Computed values

Crystal, Symmetry, Theory, Remark, Energy relative to the P6422 structure [meV/atom]
intermetallic TaAl₂, "Fddd, #70", RPA@r2SCAN, -, -23.19
vanadium silicide VSi₂, "Fm-3m, #225", RPA@PBEsol, doubtful: it includes the strain energy of another functional's geometry, 730.6